Relaxed structures from a DFT study of cyclo[C(CH3)(Si)CHCHCHCH] adsorbed on Sc/Si-terminated ScSi(010) (axes c < a < b)

They can include metastable forms and reference structures, such as a clean host or a free molecule. Learned potentials proposed many of the starting structures, and made any amorphous part.

A slab (C6H7Sc32Si33), relaxed in rev-vdW-DF2 with the first 32 atoms held:
78
Lattice="10.8048 0 0 -0.896 10.7675 0 0 0 25" pbc="T T F"
Sc 0.619 0.673 6
Sc 6.022 0.673 6
Sc 3.096 3.365 6
Sc 8.499 3.365 6
Sc 0.171 6.057 6
Sc 5.574 6.057 6
Sc 2.648 8.749 6
Sc 8.051 8.749 6
Si 3.321 0.673 6.562
Si 8.723 0.673 6.562
Si 0.395 3.365 6.562
Si 5.798 3.365 6.562
Si 2.873 6.057 6.562
Si 8.275 6.057 6.562
Si -0.053 8.749 6.562
Si 5.35 8.749 6.562
Si 4.559 2.019 8.182
Si 9.961 2.019 8.182
Si 1.634 4.711 8.182
Si 7.036 4.711 8.182
Si 4.111 7.403 8.182
Si 9.514 7.403 8.182
Si 1.186 10.095 8.182
Si 6.588 10.095 8.182
Sc 1.858 2.019 8.744
Sc 7.26 2.019 8.744
Sc 4.335 4.711 8.744
Sc 9.738 4.711 8.744
Sc 1.41 7.403 8.744
Sc 6.812 7.403 8.744
Sc 3.887 10.095 8.744
Sc 9.289 10.095 8.744
Sc 9.968 2.022 10.919
Sc 1.617 4.716 10.931
Sc 7.043 4.701 10.936
Sc 4.109 7.4 10.941
Sc 9.528 7.414 10.943
Sc 1.188 10.094 10.936
Sc 6.588 10.113 10.937
Sc 4.57 2.008 10.954
Si 1.871 2.025 11.496
Si 7.254 2.017 11.517
Si 4.3 4.671 11.47
Si 9.729 4.727 11.486
Si 1.405 7.405 11.513
Si 6.843 7.435 11.484
Si 3.897 10.101 11.517
Si 9.284 10.094 11.501
Si 5.571 6.027 12.912
Si 8.562 3.351 13.056
Si 2.646 8.762 13.148
Si 0.625 0.67 13.159
Si 6.017 0.681 13.174
Si 3.112 3.36 13.163
Si 0.132 6.054 13.182
Si 8.067 8.751 13.169
Sc 3.318 0.68 13.59
Sc 8.728 0.695 13.589
Sc 0.41 3.362 13.563
Sc 2.884 6.069 13.633
Sc -0.047 8.752 13.592
Sc 8.155 5.967 13.734
Sc 5.362 8.708 13.671
Sc 5.934 3.498 13.936
Si 5.152 6.432 15.167
C 7.33 4.519 15.688
H 8.225 2.446 15.94
C 7.339 3.079 15.925
H 8.266 5.08 15.905
C 6.042 2.686 16.332
C 6.036 5.059 16.305
C 5.207 3.801 16.392
H 5.732 1.653 16.496
H 4.156 3.799 16.678
H 6.912 6.567 17.623
C 6.249 5.69 17.701
H 5.292 6.023 18.133
H 6.704 4.952 18.383

A slab (C6H7Sc32Si33), relaxed in rev-vdW-DF2 with the first 32 atoms held:
78
Lattice="10.8048 0 0 -0.896 10.7675 0 0 0 25" pbc="T T F"
Sc 0.619 0.673 6
Sc 6.022 0.673 6
Sc 3.096 3.365 6
Sc 8.499 3.365 6
Sc 0.171 6.057 6
Sc 5.574 6.057 6
Sc 2.648 8.749 6
Sc 8.051 8.749 6
Si 3.321 0.673 6.562
Si 8.723 0.673 6.562
Si 0.395 3.365 6.562
Si 5.798 3.365 6.562
Si 2.873 6.057 6.562
Si 8.275 6.057 6.562
Si -0.053 8.749 6.562
Si 5.35 8.749 6.562
Si 4.559 2.019 8.182
Si 9.961 2.019 8.182
Si 1.634 4.711 8.182
Si 7.036 4.711 8.182
Si 4.111 7.403 8.182
Si 9.514 7.403 8.182
Si 1.186 10.095 8.182
Si 6.588 10.095 8.182
Sc 1.858 2.019 8.744
Sc 7.26 2.019 8.744
Sc 4.335 4.711 8.744
Sc 9.738 4.711 8.744
Sc 1.41 7.403 8.744
Sc 6.812 7.403 8.744
Sc 3.887 10.095 8.744
Sc 9.289 10.095 8.744
Sc 4.584 2.021 10.938
Sc 9.956 2.023 10.932
Sc 1.636 4.732 10.936
Sc 7.043 4.703 10.932
Sc 4.104 7.408 10.934
Sc 9.513 7.376 10.939
Sc 1.181 10.098 10.945
Sc 6.566 10.089 10.936
Si 7.274 2.003 11.508
Si 1.888 2.055 11.481
Si 4.332 4.711 11.488
Si 9.752 4.697 11.509
Si 1.404 7.404 11.51
Si 6.811 7.403 11.488
Si 3.884 10.099 11.509
Si 9.255 10.06 11.482
Si 0.585 0.703 12.943
Si 8.496 3.365 13.113
Si 2.648 8.748 13.147
Si 6.041 0.675 13.178
Si 3.1 3.385 13.158
Si 0.169 6.036 13.179
Si 5.569 6.06 13.151
Si 8.03 8.741 13.157
Sc 3.304 0.684 13.637
Sc 5.802 3.373 13.562
Sc 8.265 6.05 13.562
Sc 2.874 6.064 13.576
Sc 5.341 8.745 13.576
Sc -0.066 8.764 13.639
Sc 8.772 0.676 13.708
Sc 0.392 3.313 13.71
Si 1.084 0.246 15.165
H 7.648 2.224 16.056
H 9.451 4.26 16.05
C 8.726 2.114 16.171
C 9.693 3.204 16.167
C 9.398 0.938 16.423
C 0.137 2.68 16.412
C 0.043 1.209 16.594
H 1.06 3.243 16.576
H 8.058 10.721 16.587
C 0.651 0.682 17.904
H 1.724 0.92 17.957
H -0.35 10.356 17.97
H 0.144 1.138 18.771

A slab (C6H7Sc32Si33), relaxed in rev-vdW-DF2 with the first 32 atoms held:
78
Lattice="10.8048 0 0 -0.896 10.7675 0 0 0 25" pbc="T T F"
Sc 0.619 0.673 6
Sc 6.022 0.673 6
Sc 3.096 3.365 6
Sc 8.499 3.365 6
Sc 0.171 6.057 6
Sc 5.574 6.057 6
Sc 2.648 8.749 6
Sc 8.051 8.749 6
Si 3.321 0.673 6.562
Si 8.723 0.673 6.562
Si 0.395 3.365 6.562
Si 5.798 3.365 6.562
Si 2.873 6.057 6.562
Si 8.275 6.057 6.562
Si -0.053 8.749 6.562
Si 5.35 8.749 6.562
Si 4.559 2.019 8.182
Si 9.961 2.019 8.182
Si 1.634 4.711 8.182
Si 7.036 4.711 8.182
Si 4.111 7.403 8.182
Si 9.514 7.403 8.182
Si 1.186 10.095 8.182
Si 6.588 10.095 8.182
Sc 1.858 2.019 8.744
Sc 7.26 2.019 8.744
Sc 4.335 4.711 8.744
Sc 9.738 4.711 8.744
Sc 1.41 7.403 8.744
Sc 6.812 7.403 8.744
Sc 3.887 10.095 8.744
Sc 9.289 10.095 8.744
Sc 4.585 2.022 10.938
Sc 9.957 2.023 10.932
Sc 1.637 4.732 10.936
Sc 7.044 4.704 10.932
Sc 4.105 7.409 10.934
Sc 9.513 7.377 10.938
Sc 1.182 10.098 10.945
Sc 6.567 10.089 10.936
Si 7.275 2.004 11.508
Si 1.889 2.056 11.482
Si 4.333 4.712 11.488
Si 9.753 4.697 11.509
Si 1.405 7.405 11.51
Si 6.812 7.404 11.488
Si 3.885 10.1 11.509
Si 9.256 10.06 11.482
Si 0.587 0.703 12.944
Si 8.497 3.366 13.113
Si 2.649 8.748 13.147
Si 6.042 0.676 13.178
Si 3.102 3.386 13.157
Si 0.17 6.036 13.178
Si 5.57 6.061 13.151
Si 8.03 8.742 13.157
Sc 3.305 0.684 13.638
Sc 5.803 3.374 13.562
Sc 2.875 6.065 13.576
Sc 8.266 6.051 13.562
Sc 5.342 8.745 13.576
Sc -0.065 8.763 13.638
Sc 8.773 0.678 13.709
Sc 0.394 3.314 13.709
Si 1.087 0.244 15.166
H 7.669 2.27 16.053
H 9.505 4.277 16.052
C 8.745 2.141 16.17
C 9.729 3.217 16.169
C 9.398 0.955 16.42
C 0.164 2.672 16.418
C 0.046 1.203 16.596
H 1.096 3.219 16.582
H 8.041 10.746 16.585
C 0.642 0.66 17.906
H 1.718 0.881 17.964
H -0.378 10.336 17.966
H 0.14 1.12 18.773

A slab (C6H7Sc32Si33), relaxed in rev-vdW-DF2 with the first 32 atoms held:
78
Lattice="10.8048 0 0 -0.896 10.7675 0 0 0 25" pbc="T T F"
Sc 0.619 0.673 6
Sc 6.022 0.673 6
Sc 3.096 3.365 6
Sc 8.499 3.365 6
Sc 0.171 6.057 6
Sc 5.574 6.057 6
Sc 2.648 8.749 6
Sc 8.051 8.749 6
Si 3.321 0.673 6.562
Si 8.723 0.673 6.562
Si 0.395 3.365 6.562
Si 5.798 3.365 6.562
Si 2.873 6.057 6.562
Si 8.275 6.057 6.562
Si -0.053 8.749 6.562
Si 5.35 8.749 6.562
Si 4.559 2.019 8.182
Si 9.961 2.019 8.182
Si 1.634 4.711 8.182
Si 7.036 4.711 8.182
Si 4.111 7.403 8.182
Si 9.514 7.403 8.182
Si 1.186 10.095 8.182
Si 6.588 10.095 8.182
Sc 1.858 2.019 8.744
Sc 7.26 2.019 8.744
Sc 4.335 4.711 8.744
Sc 9.738 4.711 8.744
Sc 1.41 7.403 8.744
Sc 6.812 7.403 8.744
Sc 3.887 10.095 8.744
Sc 9.289 10.095 8.744
Sc 4.571 2.018 10.94
Sc 9.947 2.024 10.936
Sc 1.632 4.723 10.94
Sc 7.053 4.704 10.939
Sc 4.103 7.42 10.939
Sc 9.516 7.376 10.943
Sc 1.192 10.081 10.936
Sc 6.561 10.095 10.943
Si 1.881 2.045 11.455
Si 7.257 2.012 11.523
Si 4.343 4.72 11.458
Si 9.752 4.696 11.532
Si 1.403 7.399 11.523
Si 6.81 7.401 11.483
Si 3.871 10.108 11.532
Si 9.264 10.067 11.48
Si 0.633 0.688 12.949
Si 3.112 3.382 13.063
Si 5.572 6.055 13.146
Si 8.03 8.726 13.127
Si 5.992 0.675 13.196
Si 8.511 3.356 13.171
Si 0.176 6.028 13.196
Si 2.639 8.761 13.171
Sc 8.752 0.655 13.648
Sc 5.79 3.375 13.564
Sc 2.883 6.051 13.564
Sc 8.267 6.057 13.584
Sc 5.35 8.741 13.585
Sc -0.073 8.777 13.648
Sc 3.221 0.699 13.726
Sc 0.429 3.269 13.726
Si 0.157 0.17 15.206
H 4.198 2.564 16.027
H 2.197 4.402 16.027
C 3.136 2.34 16.138
C 2.064 3.324 16.138
C 2.596 1.105 16.426
C 0.88 2.681 16.425
H 3.145 0.18 16.619
C 1.131 1.232 16.625
H -0.089 3.149 16.618
C 0.6 0.654 17.945
H 10.313 0.78 18.011
H -0.076 10.346 18.013
H 1.068 1.166 18.802

A slab (C6H7Sc32Si33), relaxed in rev-vdW-DF2 with the first 32 atoms held:
78
Lattice="10.8048 0 0 -0.896 10.7675 0 0 0 25" pbc="T T F"
Sc 0.619 0.673 6
Sc 6.022 0.673 6
Sc 3.096 3.365 6
Sc 8.499 3.365 6
Sc 0.171 6.057 6
Sc 5.574 6.057 6
Sc 2.648 8.749 6
Sc 8.051 8.749 6
Si 3.321 0.673 6.562
Si 8.723 0.673 6.562
Si 0.395 3.365 6.562
Si 5.798 3.365 6.562
Si 2.873 6.057 6.562
Si 8.275 6.057 6.562
Si -0.053 8.749 6.562
Si 5.35 8.749 6.562
Si 4.559 2.019 8.182
Si 9.961 2.019 8.182
Si 1.634 4.711 8.182
Si 7.036 4.711 8.182
Si 4.111 7.403 8.182
Si 9.514 7.403 8.182
Si 1.186 10.095 8.182
Si 6.588 10.095 8.182
Sc 1.858 2.019 8.744
Sc 7.26 2.019 8.744
Sc 4.335 4.711 8.744
Sc 9.738 4.711 8.744
Sc 1.41 7.403 8.744
Sc 6.812 7.403 8.744
Sc 3.887 10.095 8.744
Sc 9.289 10.095 8.744
Sc 4.519 2.021 10.946
Sc 9.959 1.998 10.935
Sc 1.66 4.716 10.942
Sc 7.021 4.707 10.91
Sc 4.127 7.399 10.947
Sc 9.53 7.435 10.915
Sc 1.175 10.114 10.952
Sc 6.594 10.071 10.956
Si 7.211 1.979 11.442
Si 9.759 4.743 11.439
Si 4.339 4.705 11.542
Si 1.424 7.41 11.495
Si 6.831 7.39 11.503
Si 3.889 10.095 11.495
Si 9.291 10.102 11.519
Si 1.824 2.032 11.569
Si 8.513 3.307 12.847
Si 6.006 0.699 13.103
Si 0.187 6.064 13.127
Si 8.075 8.724 13.092
Si 0.532 0.677 13.212
Si 3.084 3.375 13.219
Si 5.588 6.075 13.167
Si 2.672 8.758 13.172
Sc 3.303 0.67 13.601
Sc 8.296 5.939 13.642
Sc 2.879 6.074 13.601
Sc -0.038 8.737 13.587
Sc 5.405 8.795 13.638
Sc 0.252 3.379 13.704
Sc 5.914 3.399 13.676
Sc 8.502 0.654 14.346
Si 8.52 3.532 15.105
H 6.17 8.647 15.879
C 6.654 9.63 15.999
H 3.946 10.357 15.978
H 8.807 9.008 16.053
C 8.062 9.781 16.218
H 5.142 1.304 16.397
C 6.903 0.052 16.452
C 5.431 0.264 16.626
C 9.179 0.303 16.733
C 7.913 0.946 16.862
H 10.143 0.74 16.984
H 7.741 1.938 17.269
H 5.131 0.06 17.668
